First-principles data

At the r²SCAN+rVV10 level, a gain peak (mostly the antisymmetric deformation of CH3 bonded to O) in the infrared difference spectrum (after less before, reacting groups only, field normal to the surface, 20 cm-1 line width) of the step O-H* + Si(nPr)(OMe)3 → O-Si(OMe)3* + C3H8 on amorphous SiO2 with 4.1 OH per nm² (1.5 nm² cell) (remark: such values missed their lab check in r2SCAN+rVV10; one small patch, and a learned potential made the glass; the product may have lower forms) shows a harmonic wavenumber of 1485 cm-1.